According to harmonic transition-state theory on r2SCAN+rVV10//rev-vdW-DF2, the elementary step CH3N(CH2)CH2CH(CH3)O* → CH3CH(O)CH2N(CH2)CH2* + H* on the Ni-terminated (100) surface of δ-Ni2Si (axes b < a < c) (remark: the same calculation in rev-vdW-DF2 missed its lab check on barriers) has a log10 of the rate constant of the forward reaction in s⁻¹ at 200 °C of 6.9, a log10 of the rate constant of the forward reaction in s⁻¹ at 300 °C of 8.0, a log10 of the rate constant of the forward reaction in s⁻¹ at 400 °C of 8.8 and a lg(k_rev/s⁻¹) at 300 °C, site-normalised, unit coverages of 8.3.

According to r2SCAN ΔSCF on r2SCAN+rVV10 geometries, a surface In atom (bonded to 3 P, and to Cl of the adsorbate; 0.2 Å below the adsorbate-free surface's top heavy atom) beside reacted Cl2 (split into Cl (on In) and Cl (on P)) on pristine InP (110) facet (θ = 0.68 nm⁻²) (remark: its lab check passed, but had no case like this; other products may be lower) has a binding energy offset of the indium 3d5/2 photoemission peak from the substrate's own peak of 0.00 eV, an initial-state component of the In 3d5/2 binding energy shift with respect to the substrate line of -0.30 eV and a core-hole screening contribution to the In 3d5/2 BE shift relative to the substrate signal of 0.30 eV.

According to binary-encounter-Bethe (BEB) theory on Hartree-Fock orbitals with an ωB97M-V threshold, gaseous Ir(dmae) (name: (2-dimethylaminoethoxo)iridium) (remark: not checked against measurements; Hartree-Fock's electronic state may differ from DFT's) has a total electron impact ionisation cross-section at 8 eV of 0.632 Å², a total electron impact ionisation cross-section at 10 eV of 1.75 Å², a total electron impact ionisation cross-section at 12 eV of 3.07 Å², a total electron impact ionisation cross-section at 15 eV of 5.25 Å², a total electron impact ionisation cross-section at 20 eV of 9.49 Å² and a total electron impact ionisation cross-section at 30 eV of 15.8 Å².

According to rev-vdW-DF2, N2H4* → 2 NH2* on Cl-precovered Rh(111) (6.0 Cl/nm²) (surface cell area 1.01 nm²) (remark: this method missed its lab check on clean surfaces' barriers; the barrier may be too low, as DFT didn't follow the whole path) has an Ea from the adsorbed reactant of 0.82 eV, an Ea,rev (from separately adsorbed products) of 1.41 eV and a ΔEa,app (covered − clean), with gas-phase reference states of 0.22 eV.

At the DFT-HSE06 level, orthorhombic Cu1 Ge6 Y2 in Amm2, #38 (after r2SCAN structural relaxation, unit cell with b < a < c) shows a ballistic conductance per unit area across the (111) plane of 0.311 ×10¹⁵ S/m².

According to optB88-vdW//rev-vdW-DF2, the decomposition of SiBr2* into SiBr* and Br* over Si/Ti-terminated TiSi2(131) in the C54 phase (lattice constants ordered a < b < c) (remark: the same calculation in rev-vdW-DF2 missed its lab check; no saddle, as the path falls straight to the products; a reactant or product has no intact minimum) has an Ea,app along the proposed path (gas-phase reactant as reference) of -3.59 eV.

According to DFT-r2SCAN, an In atom (bonded to 5 O; 3.97 Å from the defect) at an O vacancy (charge +2; the missing O was bonded to 3 In and 1 Ga; nearest metals Ga at 2.1 Å, In at 2.2 Å, In at 2.6 Å, In at 2.6 Å and Ga at 3.3 Å) in amorphous ternary oxide containing indium and gallium in a mole ratio of 2 to 1 (remark: such values missed their lab check, which had only other elements; a learned potential made the glass) has a quadrupole coupling constant C_Q of ¹¹⁵In of 148 MHz and an EFG asymmetry parameter η of 0.24.

According to RPBE + Boltzmann transport with electron-phonon scattering, TaPd2 in Immm (axes a < b < c) (remark: the same calculation in r2SCAN missed its lab check) has a ρph along the a axis at 295 K of 13.9 uOhm cm, a phonon-limited electrical resistivity along b at 295 K of 12.7 uOhm cm, a ρc(295 K), phonon-limited of 30.9 uOhm cm, a phonon-limited ρ (295 K, from direction-averaged σ) of 16.4 uOhm cm and an EMFP at 295 K (ρλ product / phonon-limited resistivity) of 6.09 nm.

At the binary-encounter-Bethe (BEB) theory on Hartree-Fock orbitals with an ωB97M-V threshold level, gaseous SiMeI2 (name: diiodo(methyl)silicon) (remark: not checked against measurements) shows a total electron impact ionisation cross-section at 50 eV of 16.4 Å², a total electron impact ionisation cross-section at 70 eV of 16.3 Å², a total electron impact ionisation cross-section at 100 eV of 14.9 Å², a total electron impact ionisation cross-section at 200 eV of 10.9 Å², a total electron impact ionisation cross-section at 500 eV of 6.02 Å² and a total electron impact ionisation cross-section at 1000 eV of 3.55 Å².

At the r2SCAN with semicore states level, an O atom (bonded to 2 In and 1 Zn at 1.92 to 2.11 Å) in non-crystalline InGaZnO4 (no defects, quench #1) (remark: such values missed their lab check; a learned potential made the glass) shows a ¹⁷O C_Q of 3.34 MHz.

According to r2SCAN-D4//ωB97X-D3(BJ), the gas-phase electron-impact dissociative ionization e + Ge(SiCl3)Cl3 → Ge(SiCl3)Cl2⁺ + Cl + 2e (remark: not checked against measurements) has a minimum energy thermochemically required for the reaction at 0 K of 11.56 eV.

According to r2SCAN+rVV10, the band of the wag of NH2 bonded to Hf and Si (the higher in wavenumber of 2 such; one mode per cell) at the reacting site after the step N-H* + HfCl4 → N-HfCl3* + HCl on NH2-functionalized (101) face of α-cristobalite SiO2 (4.9 groups/nm²) (cell area 1.6 nm²) (remark: one of several forms of this termination; the product may have lower forms) has a contribution of the assigned motion to the band of 79 %.

According to rev-vdW-DF2, the step in which adsorbed IrCl(CO)3 and adsorbed Al react to give adsorbed Ir(CO)3 and adsorbed AlCl on Ir(111) has a r(Ir···Cl) of the scissile bond in the transition structure of 2.89 Å, a Cl···Al distance in the TS geometry (bond making) of 3.20 Å, an imaginary frequency of the transition state (magnitude, rigid slab) of 52 cm-1, a net QTAIM charge on the adsorbate in the transition state of 0.80 e and a zero-point vibrational energy correction to the forward reaction barrier of -0.01 eV.

At the ωB97M-V//ωB97X-D3(BJ) level, gaseous AsH2(SMe) (name: (methanethiolato)arsine) shows a S(3p) character of the hole left by vertical ionisation of 87 %, a H(1s) character of the hole left by vertical ionisation of 11 % and a root-mean-square (RMS) radius of the orbital from which the electron is removed in vertical ionization of 1.5 Å.

According to DFT-r2SCAN, the O_{S}–W_{Mo} center in 2H-MoS2 in P63/mmc, #194 (2H polytype, at the measured lattice, charge 0, Cs symmetry, local vibrational mode: the highest of 3) has a KE(defect O)/KE(mode) of 0.86, a greater of the fractional contributions to the mode kinetic energy from the 2 Mo neighbours 2.08 Å away from the O of the defect of 0.03, a lower of the kinetic energy distribution (KED) fractions for the 2 molybdenum atoms 2.08 Å from the defect's oxygen of 0.02 and a polar angle θ of the displacement relative to c (defect O) of 10 deg.

According to r2SCAN+rVV10, one Na atom on unsupported 1T-PtSe2 monolayer with one missing Pt atom (remark: this method missed its lab check) has a transition-state energy relative to the isolated atom, for passage through the sheet of -1.61 eV, a ΔETS for passing through the sheet (ref. bulk Na) of -0.48 eV and an energy relative to an adatom on the pristine sheet at the transition state for passing through of 0.10 eV.

At the r2SCAN+rVV10 level, the band of the antisymmetric Ge-H stretch of GeH3 bonded to Ge (2 modes per cell) at the reacting site after the step GeH4(g) → GeH3* + H* (at the two atoms of one dimer (bare Ge and bare Ge)) on otherwise H-terminated Si(001)-2×1 (cell area 2.4 nm²) (remark: the product may have lower forms) shows an intensity-weighted average harmonic wavenumber of 2140 cm-1, an anharmonicity-corrected wavenumber (Morse model) of 2062 cm-1 and a vibrational wavenumber in the harmonic approximation with hydrogen exchanged for deuterium of 1526 cm-1.

At the DFT-PBEsol level, the non-close-packed step running along [11-2] on the (111) surface of Co1 Si2 (fluorite structure, unreconstructed, terraces terminated by a complete Si-Co-Si trilayer, single-layer step, from vicinal (153) with terrace width 5.6 Å, third most stable edge termination in PBEsol at mid-range chemical potentials, lowest-coordinated atom 4-fold Co, Si deficit of 1 per period relative to bulk plus terraces, for the 6-fold coordinated Si atom (2.76 Å cutoff)) shows an outward relaxation perpendicular to the vicinal surface relative to the bulk-terminated position of -0.19 Å and a mean bond strain with respect to the bulk crystal of -3.6 %.

At the HSE06 on r2SCAN+rVV10 geometries level, antipolar orthorhombic (Pbca) HfO2 with Y on 6.25% of the cation sites and compensating vacancies on 1.56% of the O sites, with the dopants filling adjacent cation planes in turn, normal to the polar phase's b axis (unstrained Hf30Y2O63 supercell) (remark: not checked against measurements) shows an E_HOMO − E_HOMO(polar Pca2_1 phase), anion-aligned of -0.12 eV and a conduction-band offset relative to the polar Pca21 phase (anion-aligned) of 0.11 eV.

At the RPBE//rev-vdW-DF2 level, the bimolecular surface step from Al(N(CH3)2)2* + TaF5* to Al(N(CH3)2)2F* + TaF4* on Al3Ta(110) terminated by Al atoms shows an activation energy relative to the separately adsorbed reactants of 0.20 eV.

According to detailed balance with unit sticking on rev-vdW-DF2, the CH3NCCH2 adsorbate on the Al/Ni-terminated NiAl(110) facet (remark: this method missed its lab check on binding energies) has a log10 k_des(200 °C) in s⁻¹ of -0.8, a log10 k_des(300 °C) in s⁻¹ of 2.6 and a log10 k_des(400 °C) in s⁻¹ of 5.0.

At the PBE0-D3(BJ)//ωB97X-D3(BJ) level, dissociative electron attachment to gas-phase Ca(allyl) yielding allyl⁻ and Ca (remark: not checked against measurements) shows a minimum energy thermochemically required for the reaction at 0 K of 1.23 eV.

According to B3LYP-D4/C-PCM, Si(OH)3-CH2NH2 dissolved in water (starting structure, before any attack on the bond at the dash) has a Si(central)–C(leaving) bond length of 1.859 Å.

At the rev-vdW-DF2 level, Ta(NH3)Cl adsorbed on N-terminated ε-TaN(10-11) (remark: some starts fell apart, so it may be short-lived) shows a d_min(Ta–N), adsorbate Ta to surface N of 2.03 Å, a shortest Ta(adsorbate)–Ta(surface) bond length of 2.84 Å, a length of the Ta–Cl bond in the adsorbed state of 2.35 Å, a length of the Ta–N bond in the adsorbed state of 2.30 Å and a r_max(N–H), adsorbate-internal bonds of 1.03 Å.

At the DFT-PBEsol level, the Al adatom on the Al/Sc-terminated (111) surface of Cu3Au-type Al3Sc (ideal, unreconstructed surface) (remark: the same calculation in r2SCAN missed its lab check on pure metals' adatoms) shows a migration energy Em of 0.81 eV and an effective diffusion barrier, formation energy plus migration barrier, stoichiometric crystal at 300 °C of 1.26 eV.

According to r2SCAN+rVV10, the removal of one surface atom as AlH(g) on H-covered Al(110) at a coverage of 4.4 H atoms/nm², starting from the clean surface (0.90 nm² surface cell) (remark: not checked against measurements; a rebuilt layer, which a real surface needn't reach; an upper bound) has an energy cost of removal at the easiest site found, with any ligands abstracted from the surface of 3.47 eV.

According to transition-state theory on optB88-vdW//r2SCAN+rVV10, tricarbonyl(trimethylenemethane)ruthenium adsorbed on a full inhibitor layer of 1-hexyne (bound by BuCCH → C6H9* + ½ H2; 6.1 per nm²) on bare Cu(111) (1.48 nm² cell, gas at 10 Pa) (remark: not checked against measurements; with estimated vibrations) has a base-10 logarithm of the equilibrium fractional coverage of the intact adsorbate at 250 °C, without reactions of -10.8.

According to RPBE//rev-vdW-DF2, the reaction SiHCl2* → SiCl2* + H* on Si-terminated TaSi2(10-12) has an Ea from the adsorbed reactant of 0.22 eV.

According to r2SCAN-D4/SMD//B3LYP-D4, the wet-etch step in which aqueous HF2⁻ breaks the Sn-O bond of the SnO2 cluster model Sn(OH)3-OSn(OH)3 (with 3 extra explicit water molecules and 1 M etchant, route where the new group first attaches to the metal) (remark: this method missed its lab check; includes the metal's uptake of water; the metal may hold too few waters; forms with a further bridge, which can be much lower, were left out) has a ΔG of the product complex vs. separated reactants (25 °C) of -117.9 kJ mol⁻¹.

At the r2SCAN-D4/SMD//B3LYP-D4 level, the solution-phase reaction SiF2(NH2)2 + H2O → NH3 + SiF2(OH)(NH2) (solvent: water) (in pure water, 1 M undissociated molecules, continuum solvation only) (remark: checked against only a few measurements) shows a free-energy change ΔG from reactants to products at 25 °C of -40.7 kJ mol⁻¹.

At the B2GP-PLYP-D3(BJ)//ωB97X-D3(BJ) level, the gas-phase DEA pathway of SiH3(OCH2CF3) with SiH3⁻ as the ionic fragment and OCH2CF3 as the neutral fragment (remark: not checked against measurements) shows a minimum energy thermochemically required for the reaction at 0 K of 3.52 eV.

According to r2SCAN-D4/SMD//B3LYP-D4, the aqueous oxidation of the Ge-Si bond of Ge(SiH3)(OH)2-SiH3 (a cluster model of SiGe) by HO2⁻ (3 further explicit waters, etchant at 1 mol/L, a second alternative to the lowest path found, multistep oxidation) (remark: this method missed its lab check; rough, as a constrained structure stands in for a saddle; ωB97M-V's barriers for Ge and SiGe are far above those from measured etch rates) has a maximum Gibbs energy rise from the reactants or any minimum to a later transition state at 25 °C of 20.7 kJ mol⁻¹.